ZrPdAg (I4mm) | r²SCAN | distance between the nearest zirconium and palladium atoms: 2.82 Å | distance between the nearest zirconium and silver atoms: 2.84 Å
BaPd4Si12 (Im-3) | r²SCAN | distance between nearest silicon atoms: 2.35 Å | distance between the nearest palladium and silicon atoms: 2.46 Å | distance between the nearest barium and silicon atoms: 3.30 Å